Simulation summary

formula	case	method	remark	zero-point correction to the co-adsorption energy of both molecules before reaction [eV]
amorphous SiO₂ surface with 4.1 OH nm⁻²	etch step (*O)2Si(OH)2 + HF(g) + NH3(g) → (*O)SiF(OH)2 + *OH + NH3(g) (HF breaking the Si-O back bond, with NH3 as the proton's relay), site with one Si atom initially bonded to four O atoms (1.60, 1.63, 1.64, 1.64 Å), 1.45 nm² surface cell	r2SCAN+rVV10	a proton is already shared or passed in the adsorbed state; one patch of a glass that a learned potential made; one site of one small amorphous model; the surface is metastable, as it has a lower form	0.16
(100)-oriented Si₀.₅Ge₀.₅ with every surface dimer passivated as Si–OH and Ge–H, on alternate sides of the dimer row	etch step (*Ge)(*GeH)(*Si)Si(OH) + H2O(g) + H2O(g) → (*Ge)(*Si)Si(OH)2 + *GeH2 + H2O(g) (H2O breaking the Si-Ge dimer bond, with a second H2O as the proton's relay), scission of the 2.46 Å bond at the Si center initially coordinated by one O (1.66 Å), one Si (2.36 Å) and two Ge (2.40, 2.46 Å), 1.22 nm² cell	r2SCAN+rVV10	one random arrangement of the alloy	0.20